compound  symmetry  theory  result
Ni3WB4  Cm  PET-OMat-S (machine-learned potential)  shear modulus (VRH average) 95.47 GPa; VRH-averaged elastic modulus E 255.4 GPa; maximum zone-centre phonon frequency ω_max of the modelled cell 770.5 cm^-1; mixing energy relative to WB and NiB in the Cmcm structure 79.83 meV atom⁻¹; ν (Hill average) 0.337; aggregate compressional wave velocity VP 6.433 km/s
GaAl5P6  Pmm2  DFT-PBEsol  shear modulus (VRH average) 46.95 GPa; VRH-averaged elastic modulus E 119.3 GPa; ν (Hill average) 0.271; estimated Vickers hardness (empirical correlation) 7.090 GPa; aggregate compressional wave velocity VP 7.509 km/s
Ta5W3  Cmmm  PET-MAD-S 1.6 (machine-learned potential)  shear modulus (VRH average) 49.48 GPa; VRH-averaged elastic modulus E 135.4 GPa; ν (Hill average) 0.368; aggregate compressional wave velocity VP 3.666 km/s; transverse elastic wave velocity in the polycrystal 1.674 km/s; θD from elastic constants 218.0 K
TiNb2N  P4/nmm  PET-OMat-S (machine-learned potential)  shear modulus (VRH average) 47.53 GPa; VRH-averaged elastic modulus E 131.7 GPa; elastic tensor component C11 275.2 GPa; elastic tensor component C12 124.2 GPa; elastic tensor component C13 159.8 GPa; elastic tensor component C33 293.3 GPa